Computed values

| crystal | symmetry | method | result |
|---|---|---|---|
| Rh-Ni-Ag-Al compound RhNi$_6$AgAl$_8$ | #65 | r2SCAN | near-Fermi-level density of states (DOS, window half-width ≈ 0.4 eV) 0.390 states/eV per atom |
| Sn$_4$AgAuPdCo | #8 | PET-OMat-S (machine-learned potential) | formation enthalpy -0.18 eV atom⁻¹ |
| W-Ru-Co compound WRuCo | #194 | PET-OMat-S (machine-learned potential) | min. optical phonon freq. at Γ (imag. as negative) 114.4 cm-1 |
| ScAgSiSe$_4$ | #82 | r2SCAN | effective mass of electrons 0.79 mₑ |